First-principles data

PBEsol on rescaled r2SCAN geometries gives a free-standing (110) nanofilm (thickness 1.09 nm) of Ir (space group Fm-3m, cubic) (slab of 8 atomic layers, ordered O adlayer (9.5 atoms/nm²) on the top surface, 300 K, transport along [1-10]) (remark: not checked against measurements; for the clean film: a lower magnetic state may have been missed; for the clean film: functionals differ widely on its moments) a ballistic conductance ratio G/G_clean (same crystallographic direction) of 0.846.